crystal & symmetry & system & theory & remark & result \\
\hline
cubic perovskite BaNbO3 & Pm-3m & Rb on the Ba site (Rb(Ba)), 1 in 8 & DFT-r2SCAN & - & electronic density of states near the Fermi level (within about 0.4 eV) 0.266 states/eV per atom \\
K2HF (10-10) & R-3m & 6.7 Å film & DFT (LDA) & - & electron affinity χ 1.68 eV \\
YSc3In2N6 & P2/m & neutral N vacancy (next to 4 In and 2 Sc), 24-atom cell & DFT-r2SCAN & - & avg. 1NN radial relaxation around the defect (+ outward, − inward) 0.003 Å; maximum host-atom displacement 0.129 Å \\
Y2SiSe & P4/mmm & neutral B in an interstitial position (B(i)), 32-atom cell, from the pure elements & MS-B86bl & doubtful: it includes the strain energy of another functional's geometry & E_f 1.53 eV \\
Cu2SiSe3 & Imm2 & neutral Ar in an interstitial position (Ar(i)), 30-atom cell, from the pure elements & DFT-HSE06 & doubtful: it includes the strain energy of another functional's geometry & E_f 4.01 eV \\
Ca-Cu-Sn compound Ca2Cu2Sn & C2/c & (010) surface, 11.2 Å film & DFT-r2SCAN & - & electronic density of states near the Fermi level (within about 0.2 eV) 0.350 states/eV per atom \\
K2Zn2ScInCl12 & C2 & - & HSE03 & - & calculated VBM–CBM gap 5.10 eV \\
InAlPSb (010) & Cc & 12.7 Å film & HISS+SOC & - & electron affinity χ 3.86 eV \\
Zr-In compound Zr5In & Cmmm & (010) surface, 6.8 Å film & DFT (LDA) & doubtful: it includes the strain energy of another functional's geometry & E_surf 1.94 J/m^2 \\
grossite (CA2) & - & Lu on the Ca site (Lu(Ca)), 1 in 4 & DFT-r2SCAN & - & cell length a 12.86 Å; cell length b 8.873 Å; lattice parameter c 5.441 Å; average of the 5 shortest interatomic distances from the doping site 2.275 Å; volume change per atom -0.144 % \\
Rh3NiAl6 & P3m1 & (11-20) surface, 6.2 Å film & DFT-r2SCAN & - & calculated VBM–CBM gap 0.00 eV \\
Y8PtSe3S4 & R-3m & - & DFT-r2SCAN & - & cell length a 8.021 Å; lattice parameter c 19.61 Å \\
Mg2Pd3Zn4 & C2/m & (010) surface, 3.9 Å film & MS-PBEl & doubtful: it includes the strain energy of another functional's geometry & E_surf 1.09 J/m^2 \\
Mg5SSe4 & Immm & P substituting for S, 1 in 7 & DFT-HSE06 & - & calculated width of the largest electronic gap close to EF 1.573 eV; calculated energy separation between the highest filled and lowest empty states 0.997 eV; net spin magnetic moment per cell 1 μ_B; max. atomic spin moment ms 0.466 μ_B \\
indium gallium aluminum phosphide In2GaAlP4 & Amm2 & Si on the P site (Si(P)) (next to 2 Ga and 2 In), 1 in 24 & DFT (LDA) & doubtful: it includes the strain energy of another functional's geometry & substitutional energy 1.68 eV \\
Ti-V compound TiV5 & C2/m & (110) surface, 3.6 Å film & DFT-PBEsol & - & E_surf 2.78 J/m^2 \\